DFT results

ωB97X-D3(BJ) predicts that gaseous W(CO)4(PH3)⁺ (doublet, cation of: tetracarbonyl(phosphine)tungsten) has a θ$_{max}$(C–W–P) of 176 deg.

ωB97X-D3(BJ) predicts that gaseous W(CO)3(PH3) (name: tricarbonyl(phosphine)tungsten) has a θ$_{max}$(C–W–P) of 177 deg.